Crystal; Case; Theory; Remark; Result
CH2CHC* on Mo(110); -; rev-vdW-DF2; -; "shortest C–Mo bond length between adsorbate and surface 2.08 Å; shortest H–Mo bond length between adsorbate and surface 2.05 Å; longest C–C bond in the adsorbed species 1.46 Å; d_max(C-H) within the adsorbate 1.15 Å"
acetone adsorbed on bare β-Mo2N(001); coverage 0.69 per nm², intact; r2SCAN+rVV10; the surface is metastable, as it has a lower form; "shortest bond from adsorbate C to surface Mo 2.29 Å; shortest bond from adsorbate O to surface Mo 2.14 Å; shortest bond from adsorbate H to surface Mo 2.04 Å; largest change in d(C–O) from the free to the adsorbed molecule 0.233 Å; largest change in d(C–H) from the free to the adsorbed molecule 0.033 Å; largest C-C bond length change, adsorbed minus free molecule 0.020 Å"